First-principles data

compound; space group; theory; formation energy referenced to the I4 phases of MoOBr4 and MoOCl4 [meV per atom]
MoOBr3Cl; P1, No. 1; r2SCAN+rVV10; 1.683